Computed values

compound, case, theory, remark, result
a-SiO2 (1.4 free OH nm⁻²), "etch step (*O)2SiF2 + HF(g) + NH3(g) → (*O)SiF3 + *OH + NH3(g) (HF breaking the Si-O back bond, with NH3 as the proton's relay; once the site has reacted with 1 HF), Si site with initial bond lengths Si-F 1.58, 1.58 Å and Si-O 1.59, 1.60 Å, breaking the 1.60 Å bond, 1.45 nm² cell", rev-vdW-DF2//r2SCAN+rVV10, "r2SCAN+rVV10 missed its lab check on barriers; a better way to the gas may need less; a higher saddle may lie on the way; no saddle was found; one patch of a glass that a learned potential made; one site of one small amorphous model; the surface is metastable, as it has a lower form", energy barrier measured from the path's initial state 1.10 eV
otherwise H-saturated Ge(001)(2×1), "reaction SiCl3* + H* → SiCl2* + HCl(g) (elimination from an adsorbed fragment; the group's Cl leaves with the other site's H, and its Si atom bonds to that site) at neighbouring atoms of two dimers in one row (Ge-SiCl3 and Ge-H), cell cross-section 2.56 nm² parallel to the surface", HSE06-D3(BJ)//r2SCAN+rVV10, not checked against measurements, barrier height 2.90 eV; reverse reaction barrier relative to the adsorbed product state 1.31 eV
β-Si3N4(0001) surface with 6.0 NH2 groups and 6.0 NH groups per nm², "etch step (*N)2(*NH)HfF + HF(g) → (*N)2HfF2···*NH2 (HF adding across the Hf-N back bond (to *NH); Hf in place of the reacting Si atom; the site also has a dative bond to *NH), computational cell spanning 1.50 nm² in the surface plane", RPBE//r2SCAN+rVV10, r2SCAN+rVV10 missed its lab check on barriers, "intrinsic activation barrier (referenced to the adsorbed reactants) 0.74 eV; ΔETS vs. isolated reactants 0.32 eV; backward activation energy Ea,b 1.34 eV; overall Ea (max. rise from any state to a later state) 0.74 eV"
clean Si(111)-(2×2) with adatoms, "reaction H2S(g) → SH* + H* (dissociative adsorption; SH goes to the Si adatom and H to the Si rest atom) at an adatom and the nearest rest atom (bare Si and bare Si), cell cross-section 1.54 nm² parallel to the surface", r2SCAN+rVV10, this method missed its lab check on barriers, transition-state energy relative to the adsorbed state 0.01 eV; energy of the transition state above the separated reactants -0.37 eV; ΔE‡_rev 1.96 eV